Simulation summary

Formula  Space group  Case  Theory  Remark  E_surf [J/m^2]
hexagonal perovskite cesium magnesium chloride  -  (11-20) surface, t_film = 14.9 Å  PET-OMat-S (machine-learned potential)  -  0.1
orthorhombic Fe3Ni2 intermetallic  Fmmm, #69  (010) surface, t_film = 3.8 Å  EAM (force field)  -  1.6
ZrTiSi4  F222  (110) surface, 6.4 Å film  WC  doubtful: it includes the strain energy of another functional's geometry  2.3
orthorhombic Si3C2Ge  Imm2, #44  (100) surface, t_film = 4.8 Å  GGA-PBEsol  -  1.8